| crystal | symmetry | case | functional | result |
|---|---|---|---|---|
| Zr2B (0001) | P-6m2 | - | the study of adsorption in HSE06 (starting from r2SCAN's structures) | O adsorption energy (HSE06) -3.49 eV |
| Ag2MgSiS4 | Pmn21 | (010) surface | the study of adsorption in HSE06 (starting from r2SCAN's structures) | O adsorption energy (HSE06) 1.59 eV; S adsorption energy (HSE06) 1.34 eV; ΔΔE_ads(O − S) from HSE06 hybrid DFT 0.25 eV |
| MgZn4Te5 | P3m1 | (11-20) surface | the study of adsorption in HSE06 (starting from r2SCAN+rVV10's structures) | O adsorption energy (HSE06) 1.02 eV; S adsorption energy (HSE06) 0.47 eV; ΔΔE_ads(O − S) from HSE06 hybrid DFT 0.55 eV |
| HfCuGe | Pnma | (010) surface | the study of adsorption in HSE06 (starting from r2SCAN's structures) | O adsorption energy (HSE06) -2.555 eV |